Computed values

Formula  Symmetry  Method  Average volume per atom [Å3/atom]
Ba3ScGe  P4/nmm, tetragonal  DFT (r2SCAN)  43.3